Si2Te3 in P-31m by LDA => enthalpy of formation 0.0 eV/atom; vs experimental value: Si2Te3 (P-31c): formation enthalpy = -18.6 kcal/mol (298 K)
Sr4Mg3Al in P4/mmm by PBEsol => density of states within about 0.4 eV of the Fermi energy 0.778 states/eV per atom
SrPtTeO6 in P312, neutral Sr interstitial, 27-atom cell by HSE06 => calculated largest eigenvalue gap in the neighborhood of the Fermi level 2.645 eV, calculated energy gap between occupied and unoccupied states 2.645 eV
Ge5SeS5 in P1 by PET-OMat-S (machine-learned potential) => G_Hill 21.77 GPa, VRH-averaged elastic modulus E 52.93 GPa, largest normal-mode wavenumber at the simulation cell's Brillouin-zone center 248.0 1/cm, energy relative to the composition-weighted average of Ge5Se6 and Ge5S6 in their C2/m forms 1.006 meV atom⁻¹, Poisson's ratio (Voigt–Reuss–Hill average) 0.216, polycrystalline longitudinal elastic wave velocity vl 3.749 km s⁻¹
tetragonal PTO in P4mm, Cr_Ti, 1/8 substitution by r2SCAN => lattice parameter along the a axis 3.844 Å, c-axis lattice parameter 4.426 Å, average distance from the impurity site to the 5 nearest atoms 1.894 Å, relative change in volume per atom -1.268 %
ZnBi2MnO6 in R3, neutral O vacancy (3-fold site), 30-atom cell, from the pure elements by HSE06 => formation enthalpy 2.9 eV
PtU in R-3m, (11-20) slab, 5.7 Å thick layer by r2SCAN (remark: doubtful) => work function Φ 2.8 eV
ordered Cd0.2Hg0.8Se0.6Te0.4 in C2, Cl_Se (site 1 of 3), 1/9 substitution by r2SCAN => calculated energy gap between occupied and unoccupied states 0.000 eV
SrScSb in P4/nmm, (100) surface, 9.0 Å film by PBEsol => work function Φ 3.2 eV
rhombohedral aluminium carbide, substitutional vanadium on the aluminum site (4-fold site), 1/36 substitution by r2SCAN (remark: doubtful) => calculated largest eigenvalue gap in the neighborhood of the Fermi level 1.135 eV; vs experimental value: undoped Al4C3 (R-3m): band gap = 3.0 eV (approximate value)
Co6Ir5NiW4 in Pmm2, pair in the middle configuration by r²SCAN+rVV10 => density of states within about 0.4 eV of the Fermi energy 0.532 states/eV per atom, spin polarization near the Fermi level 7.12 %, total spin moment per cell 12.39 Bohr magnetons, largest on-site spin moment 1.518 Bohr magnetons
Ga3Al3AsSb5 in Pm, neutral Ga vacancy (site 3 of 3), 24-atom cell, from the pure elements by PET-MAD-S 1.6 (machine-learned potential) => formation enthalpy 2.5 eV
SrMg5In2 in Immm, Sn substituting for In, 1 in 6 by optB86b-vdW => density of states within about 0.4 eV of the Fermi energy 0.383 states/eV per atom
Hf4CN3 in C2/m, V_N× (site 4 of 4), vs. pure elements, 48 atoms/cell by HSE06 (remark: doubtful: it includes the strain energy of another functional's geometry) => formation enthalpy 3.1 eV
Au8Ga3Sn2 in C2/m, (100) surface, 6.7 Å film by BEEF-vdW (remark: doubtful: it includes the strain energy of another functional's geometry) => surface energy 0.5 J m⁻²
ordered Sn0.4Si0.2Ge0.4 in C2/m, (110) slab, 9.7 Å thick layer by r2SCAN => work function Φ 4.4 eV